Calculated properties

Crystal & Space group & Theory & Result \\
\hline
ThPt$_{3}$ & Pm$\bar{3}$m, cubic & r²SCAN & min. plasma freq. over all directions 2.18 eV; max. eigenvalue of the ω$_{p}$ tensor 2.18 eV; √⟨v_F²⟩ 2.79 10⁵ m/s; electron mean free path–resistivity product λρ_0 59.5 10⁻¹⁶ Ω m²; ρ$_{0λ}$ along the optimal transport axis 59.5 10⁻¹⁶ Ω m²; ρλ figure of merit along the least favorable axis 59.5 10⁻¹⁶ Ω m² \\
YGe2Br6F & P-6m2 & r2SCAN+rVV10 & E$_{f}$ -1.26 eV atom⁻¹ \\
KSrGeP$_{2}$ & Fmmm, orthorhombic & r²SCAN & V/N 28.7 Å³/atom \\
NaCaTi$_{2}$VSiO$_{10}$ & C2, monoclinic & r²SCAN & decomposition energy (negative if stable) 6 meV atom⁻¹ \\
BaPtBi & P2$_{1}$3, cubic & PBEsol & V/N 31.4 Å³/atom \\
Ba$_{2}$Pt & P$\bar{3}$m1, trigonal & PBEsol & mass density 6.08 g/cm3; electronic DOS g(E$_{F}$) 0.43 per eV per atom \\
PrAgSb$_{2}$ & P4/nmm, tetragonal & r²SCAN & E$_{f}$ -0.79 eV atom⁻¹ \\
UTeO$_{5}$ & Ama2, orthorhombic & r2SCAN+rVV10 & computed minimum direct band gap 2.40 eV \\